Computed values

## HF-induced Si–N bond scission at the Si(NH2)2-NH unit of the silicon nitride model ring Si(NH2)2NH(SiH2NH)3 in water, 3 extra explicit H2O, [etchant] = 1 M, associative pathway
LC-ωPBE-D3(BJ)/SMD//B3LYP-D4 results
remark: this method missed its lab check; the change with temperature is unreliable; probably overstates the barrier, as another protonated group would leave first; ωB97M-V's Si-N barriers are far below those from measured etch rates
log10(k_Eyring/s⁻¹) per bond at 80 °C with 1 mol/L etchant: 4.0

## Ge–H bond rupture in aqueous medium with F⁻ as the etching species (SiGe represented by the cluster Ge(SiH3)F2–H), 3 extra explicit H2O, [etchant] = 1 M, associative pathway
ωB97M-V/C-PCM//B3LYP-D4 results
remark: this method missed its lab check; the change with temperature is unreliable; ωB97M-V's barriers for Ge and SiGe are far above those from measured etch rates
log10(k_Eyring/s⁻¹) per bond at 80 °C with 1 mol/L etchant: -8.2

## reaction Si(OH)3-SiH3 + F⁻ (Si-Si cleavage, aqueous, Si cluster model), 6 extra explicit H2O, [etchant] = 1 M, associative pathway
r2SCAN-D4/SMD//B3LYP-D4 results
remark: this method missed its lab check; the change with temperature is unreliable
log10(k_Eyring/s⁻¹) per bond at 80 °C with 1 mol/L etchant: 5.0

## cleavage of the Ti-O bond in Ti(OH)3-OSi(OH)3 (a model cluster for Ti silicate) by aqueous HF, 3 added explicit waters, c(etchant) = 1 mol/L, via initial addition of the new group to the metal
ωB97M-V/C-PCM//B3LYP-D4 results
remark: this method missed its lab check; the change with temperature is unreliable; the metal has fewer neighbors than in many solids, so may react far more easily than its film; the metal may hold too few waters; ωB97M-V's barriers on metals are below measured ones; forms with a further bridge, which can be much lower, were left out
log10(k_Eyring/s⁻¹) per bond at 80 °C with 1 mol/L etchant: 6.6

## cleavage of the Ge–Si bond by aqueous HF2⁻ in the GeHF2-SiH3 cluster model of SiGe, 3 extra explicit H2O, [etchant] = 1 M, associative pathway
LC-ωPBE-D3(BJ)/SMD//B3LYP-D4 results
remark: this method missed its lab check; the change with temperature is unreliable; B3LYP-D4 and ωB97M-V disagree, so the saddle may be misplaced; ωB97M-V's barriers for Ge and SiGe are far above those from measured etch rates
log10(k_Eyring/s⁻¹) per bond at 80 °C with 1 mol/L etchant: -13.4

## the aqueous cleavage of the Ga-P bond of Ga(OH)2(H2O)-PH2 (a cluster model of GaP) by water, 6 further explicit waters, in pure water, hydrolysis
PBE0-D3(BJ)/SMD//B3LYP-D4 results
remark: this method missed its lab check; the change with temperature is unreliable; the metal has fewer neighbors than in many solids, so may react far more easily than its film; the metal may hold too few waters; ωB97M-V's barriers on metals are below measured ones
log10 of the Eyring rate constant per bond (s⁻¹) in pure water at 80 °C: 4.7
log10 of the Eyring rate constant per bond (s⁻¹) in pure water at 160 °C: 5.5

## cleavage of the Zr–O bond by aqueous HF2⁻ in the Zr(OH)3-OZr(OH)3 cluster model of ZrO2, 3 added explicit waters, c(etchant) = 1 mol/L, via initial addition of the new group to the metal
LC-ωPBE-D3(BJ)/SMD//B3LYP-D4 results
remark: this method missed its lab check; the change with temperature is unreliable; the metal has fewer neighbors than in many solids, so may react far more easily than its film; the metal may hold too few waters; ωB97M-V's barriers on metals are below measured ones; forms with a further bridge, which can be much lower, were left out
log10(k_Eyring/s⁻¹) per bond at 80 °C with 1 mol/L etchant: 5.4

## the aqueous cleavage of the Sn-O bond of Sn(CH3)(OH)2-OSn(OH)2CH3 (a cluster model of a tin-oxo resist) by HF with H3O⁺, 3 further explicit waters, etchant at 1 mol/L, its parts already together, a path on which the metal first binds the new group
LC-ωPBE-D3(BJ)/SMD//B3LYP-D4 results
remark: this method missed its lab check; the change with temperature is unreliable; the metal has fewer neighbors than in many solids, so may react far more easily than its film; the metal may hold too few waters; ωB97M-V's barriers on metals are below measured ones; forms with a further bridge, which can be much lower, were left out
log10 of the reaction rate per bond in 1/s from the Eyring equation at 80 °C with the preassociated etchant complex at 1 M: 6.3

## cleavage of the Si–N bond of the silicon nitride cluster model Si(OH)F2-NHSiH3 by H3PO4 in aqueous solution, 3 extra explicit H2O, [etchant] = 1 M, associative pathway
r2SCAN-D4/SMD//B3LYP-D4 results
remark: this method missed its lab check; the change with temperature is unreliable; ωB97M-V's Si-N barriers are far below those from measured etch rates
log10(k_Eyring/s⁻¹) per bond at 80 °C with 1 mol/L etchant: 7.6
log10(k_Eyring/s⁻¹) per bond at 160 °C with 1 mol/L etchant: 6.7

## aqueous acid attack by H3O⁺ on cluster-modeled GeO2 (GeCl3-OGeH3) with hydrolytic Ge-O bond rupture, 3 extra explicit H2O, [etchant] = 1 M, associative pathway
LC-ωPBE-D3(BJ)/SMD//B3LYP-D4 results
remark: this method missed its lab check; the change with temperature is unreliable
log10(k_Eyring/s⁻¹) per bond at 80 °C with 1 mol/L etchant: 0.6
log10(k_Eyring/s⁻¹) per bond at 160 °C with 1 mol/L etchant: 0.9

## breaking of the Si-N bond by HF2⁻(aq) in SiN_x modeled as the cluster Si(NH2)2(OH)-NH2, 3 extra explicit H2O, [etchant] = 1 M, associative pathway
LC-ωPBE-D3(BJ)/SMD//B3LYP-D4 results
remark: this method missed its lab check; the change with temperature is unreliable; ωB97M-V's Si-N barriers are far below those from measured etch rates
log10(k_Eyring/s⁻¹) per bond at 80 °C with 1 mol/L etchant: 6.1

## the aqueous oxidation of the Si-Si bond of SiH2(OH)-SiF3 (a cluster model of silicon) by HO2⁻, 3 further explicit waters, etchant at 1 mol/L, multistep oxidation
DLPNO-CCSD(T)/CBS//B3LYP-D4 plus ωB97M-V/SMD solvation results
remark: this method missed its lab check; the change with temperature is unreliable
log10(k_Eyring/s⁻¹) per bond at 80 °C with 1 mol/L etchant: 8.4

## aqueous oxidation of the Si-B bond of Si(OH)3-BH3⁻ (a cluster model of boron-doped silicon) by peracetic acid, 3 additional explicit water molecules, 1 M etchant, single-step oxidation
ωB97M-V/C-PCM//B3LYP-D4 results
remark: this method missed its lab check; the change with temperature is unreliable
log10(k_Eyring/s⁻¹) per bond at 80 °C with 1 mol/L etchant: -4.1

## aqueous-phase scission of the silicon–germanium bond in SiH(OH)2-GeH3 (a molecular model for SiGe) by the F⁻ ion, 3 extra explicit H2O, [etchant] = 1 M, associative pathway
DLPNO-CCSD(T)/CBS//B3LYP-D4 plus ωB97M-V/SMD solvation results
remark: this method missed its lab check; the change with temperature is unreliable; ωB97M-V's barriers for Ge and SiGe are far above those from measured etch rates
log10(k_Eyring/s⁻¹) per bond at 80 °C with 1 mol/L etchant: 4.2

## aqueous cleavage of the Si-C bond of Si(OH)3-CH2Cl (a cluster model of a low-k film, as made or after a plasma) by water, associative mechanism, in pure water, 3 extra water molecules treated explicitly
r2SCAN-D4/SMD//B3LYP-D4 results
remark: this method missed its lab check; the change with temperature is unreliable
log10 of the Eyring rate constant per bond (s⁻¹) in pure water at 80 °C: -11.6
log10 of the Eyring rate constant per bond (s⁻¹) in pure water at 160 °C: -8.8

## the aqueous cleavage of the Ga-O bond of Ga(OH)2(H2O)-OIn(OH)2(H2O) (a cluster model of an oxide of In, Ga, Zn or Sn, such as IGZO or ITO) by F⁻, 3 further explicit waters, etchant at 1 mol/L, a path on which the metal first binds the new group
LC-ωPBE-D3(BJ)/SMD//B3LYP-D4 results
remark: this method missed its lab check; the change with temperature is unreliable; the metal has fewer neighbors than in many solids, so may react far more easily than its film; the metal may hold too few waters; ωB97M-V's barriers on metals are below measured ones; forms with a further bridge, which can be much lower, were left out
log10(k_Eyring/s⁻¹) per bond at 80 °C with 1 mol/L etchant: 8.3

## cleavage of the Si-N bond in Si(NHSiH3)3-NH2 (Si3N4 cluster model) by aqueous F⁻ in the presence of NH4⁺, microsolvated by 3 additional H2O, c(preassociated etchant) = 1 mol/L, associative path
LC-ωPBE-D3(BJ)/SMD//B3LYP-D4 results
remark: this method missed its lab check; the change with temperature is unreliable; ωB97M-V's Si-N barriers are far below those from measured etch rates
log10 of the reaction rate per bond in 1/s from the Eyring equation at 80 °C with the preassociated etchant complex at 1 M: 4.2

## oxidation by aqueous HOCl of the Si–Si bond in silicon modeled as a Si(SiH3)F2–SiH3 cluster, stepwise oxidative pathway, 1 M etchant, 3 added explicit waters
DLPNO-CCSD(T)/CBS//B3LYP-D4 plus ωB97M-V/SMD solvation results
remark: this method missed its lab check; the change with temperature is unreliable
log10(k_Eyring/s⁻¹) per bond at 80 °C with 1 mol/L etchant: 1.2

## the aqueous cleavage of the Si-Si bond of SiF-Si under the dimer of a nine-atom cage cut from Si(100) and capped with H (a cluster model of silicon) by HF, 3 further explicit waters, etchant at 1 mol/L, associative path
ωB97M-V/C-PCM//B3LYP-D4 results
remark: this method missed its lab check; the change with temperature is unreliable
log10(k_Eyring/s⁻¹) per bond at 80 °C with 1 mol/L etchant: -2.8

## the aqueous cleavage of the Si-N bond of Si(CH3)3-NHSiH3 (a cluster model of SiCN) by HF with H3O⁺, 3 further explicit waters, etchant at 1 mol/L, its parts already together, direct path with no adduct
ωB97M-V/C-PCM//B3LYP-D4 results
remark: this method missed its lab check; the change with temperature is unreliable; ωB97M-V's Si-N barriers are far below those from measured etch rates
log10 of the reaction rate per bond in 1/s from the Eyring equation at 80 °C with the preassociated etchant complex at 1 M: 7.2

## aqueous Ge–Ge bond scission in the Ge model cluster GeH2F–GeH3 by HF, 3 extra explicit H2O, [etchant] = 1 M, associative pathway
PBE0-D3(BJ)/SMD//B3LYP-D4 results
remark: this method missed its lab check; the change with temperature is unreliable; ωB97M-V's barriers for Ge and SiGe are far above those from measured etch rates
log10(k_Eyring/s⁻¹) per bond at 80 °C with 1 mol/L etchant: -8.9

## H3O⁺-promoted acid hydrolysis of the B–O bond of the B(OH)2–OSi(OH)3 cluster in water (model of borosilicate glass), 3 extra explicit H2O, [etchant] = 1 M, associative pathway
r2SCAN-D4/SMD//B3LYP-D4 results
remark: this method missed its lab check; the change with temperature is unreliable; probably too high, as the hydronium must stay beside the bond
log10(k_Eyring/s⁻¹) per bond at 80 °C with 1 mol/L etchant: 0.8
log10(k_Eyring/s⁻¹) per bond at 160 °C with 1 mol/L etchant: 1.0

## splitting of the Hf–N bond of Hf(OH)3-NH2 (a molecular model of the oxidised surface of hafnium nitride) on reaction with HF in water, 3 added explicit waters, c(etchant) = 1 mol/L, via initial addition of the new group to the metal
r2SCAN-D4/SMD//B3LYP-D4 results
remark: this method missed its lab check; the change with temperature is unreliable; the metal has fewer neighbors than in many solids, so may react far more easily than its film; the metal may hold too few waters; ωB97M-V's barriers on metals are below measured ones
log10(k_Eyring/s⁻¹) per bond at 80 °C with 1 mol/L etchant: 4.7

## Si–Ge bond-breaking step in the wet etching of SiGe (modeled by the SiH2(GeH3)-GeH3 cluster) by aqueous HF with acetic acid, microsolvated by 3 additional H2O, c(preassociated etchant) = 1 mol/L, associative path
ωB97M-V/C-PCM//B3LYP-D4 results
remark: this method missed its lab check; the change with temperature is unreliable; ωB97M-V's barriers for Ge and SiGe are far above those from measured etch rates
log10 of the reaction rate per bond in 1/s from the Eyring equation at 80 °C with the preassociated etchant complex at 1 M: -4.5